Simulation summary

transition-state theory on r2SCAN+rVV10 predicts that the reaction O-H* + IiPr → O* and (IiPr·H)* (IiPr = 1,3-diisopropylimidazol-2-ylidene) on methylated a-SiO2 (SiOCH model) with 2.8 Si-CH3 and 1.4 OH per nm² (1.45 nm² supercell, gas pressure 10 Pa) (remark: this method missed its lab check on sticking probabilities; no saddle was found; one patch of a glass that a learned potential made; the product can fall back, so it assumes a further step that takes 1 s; the slab may have a lower form) has a log10 of the net turnover frequency in s⁻¹ at 150 °C, neglecting competing reactions of 2.3, a log10 of the net turnover frequency in s⁻¹ at 250 °C, neglecting competing reactions of -1.0, a log10 of the net turnover frequency in s⁻¹ at 350 °C, neglecting competing reactions of -3.3 and a log10 of the net turnover frequency in s⁻¹ at 450 °C, neglecting competing reactions of -4.9.